Simulation summary

[r²SCAN] TiScNa₂O₄ [P2/m, no. 10], (001) plane strained biaxially by +1.6%: magnetization M = 0.12 μ_B/atom